First-principles data

1. iron gallium nitride (Fe3GaN) (#221): PBEsol N(E) within ~0.2 eV of EF 1.070 states/eV per atom, free-carrier plasma energy averaged over all directions 3.751 eV, ⟨ρλ⟩ (orientational average) 9.365 10⁻¹⁶ Ω m²
2. Pt4SiGe5 (#44), on the lattice of Sn4SiGe5: LAK (remark: doubtful: a control may not isolate what it is meant to, or may not be quite as described) N(E) within ~0.2 eV of EF 0.528 states/eV per atom
3. NbSiC2 (#156), -1.2% biaxial strain in the (11-20) plane: PBE N(E) within ~0.2 eV of EF 0.234 states/eV per atom, strain energy per atom 4.442 meV atom⁻¹, average of the two in-plane principal stresses (tension taken as positive) -4.856 GPa
4. 1T-PtSe2, on the lattice of PtS2: r²SCAN N(E) within ~0.2 eV of EF 0.196 states/eV per atom, mean carrier speed at the Fermi energy 4.025 10⁵ m/s
5. WReS4 (P-6m2): PBE N(E) within ~0.2 eV of EF 0.533 states/eV per atom, spin polarisation near the Fermi level 19.72 %, max. atomic spin moment ms 0.367 μB
6. B2NAs (C2/m), on the lattice of B2NP: rev-vdW-DF2 N(E) within ~0.2 eV of EF 0.300 states/eV per atom
7. Nb3Ta3Al2 (Pmm2): r²SCAN N(E) within ~0.2 eV of EF 1.290 states/eV per atom
8. cobalt nickel silicide (CoNiSi2) (#31): LDA N(E) within ~0.2 eV of EF 0.322 states/eV per atom
9. InAl2BAs4 (#156): LDA N(E) within ~0.2 eV of EF 0.040 states/eV per atom
10. AsNiSe3 (#12), at 4.5 GPa: r2SCAN+rVV10 N(E) within ~0.2 eV of EF 0.466 states/eV per atom
11. tin rhenium sulfide (SnReS4) (#156), at 1 GPa: vdW-DF2 N(E) within ~0.2 eV of EF 0.434 states/eV per atom, spin polarisation near the Fermi level 70.32 %, max. atomic spin moment ms 0.737 μB
12. LuAuGe (P63mc), on the lattice of ScAuGe: PBE (remark: doubtful) N(E) within ~0.2 eV of EF 0.151 states/eV per atom
13. SiSn (#119), at 6 GPa: r²SCAN N(E) within ~0.2 eV of EF 0.356 states/eV per atom, mean carrier speed at the Fermi energy 13.37 10⁵ m/s
14. NiMo intermetallic (#123), on the lattice of NiFe: PBEsol N(E) within ~0.2 eV of EF 0.889 states/eV per atom, mean carrier speed at the Fermi energy 4.612 10⁵ m/s, max. atomic spin moment ms 0.000 μB
15. RuFe (Cmmm): r²SCAN N(E) within ~0.2 eV of EF 0.789 states/eV per atom, mean carrier speed at the Fermi energy 4.473 10⁵ m/s, spin polarisation near the Fermi level 18.30 %, max. atomic spin moment ms 3.061 μB
16. tungsten molybdenum nitride (WMoN2) (#164), -0.5% biaxial strain in the (0001) plane: PW91 N(E) within ~0.2 eV of EF 0.451 states/eV per atom, mean carrier speed at the Fermi energy 7.210 10⁵ m/s
17. MoRu5 (Cm): PBE N(E) within ~0.2 eV of EF 0.829 states/eV per atom
18. scandium ruthenium bismuth oxide (Sc2RuBiO6) (#146), -1.5% biaxial strain in the (0001) plane: PBEsol N(E) within ~0.2 eV of EF 0.469 states/eV per atom, spin polarisation near the Fermi level -96.60 %, max. atomic spin moment ms 0.805 μB
19. hafnium titanium chloride (HfTiCl6) (#149), at 3 GPa: vdW-DF-C09 N(E) within ~0.2 eV of EF 0.660 states/eV per atom, spin polarisation near the Fermi level 98.37 %, max. atomic spin moment ms 1.304 μB
20. Pd2GeSi (P4mm): r²SCAN (remark: doubtful) N(E) within ~0.2 eV of EF 0.223 states/eV per atom
21. Tl3Al intermetallic (#187), at 2 GPa: r²SCAN (remark: doubtful) N(E) within ~0.2 eV of EF 0.303 states/eV per atom
22. TiSnNbSe6 (Cm): rev-vdW-DF2 N(E) within ~0.2 eV of EF 0.341 states/eV per atom
23. barium bismuth tantalum oxide (Ba2BiTaO6) (#123), at 8 GPa: TPSS (remark: doubtful) N(E) within ~0.2 eV of EF 0.111 states/eV per atom
24. CaPtCdSn (Amm2), +3% biaxial strain in the (010) plane, other dimensions held: PBEsol N(E) within ~0.2 eV of EF 0.371 states/eV per atom, strain energy per atom 17.81 meV atom⁻¹, average of the two in-plane principal stresses (tension taken as positive) 4.122 GPa